First-principles data

DFT (r2SCAN) run on Li2BeSiSe4 [I-4] finished: distance to the next valence band = 0.23 eV